Computed values

Task: estimate the MACE-MPA-0+D3(BJ) (machine-learned potential) result for Sb3ScSe4Te2 (space group R3m).
Answer: incompressibility 31 GPa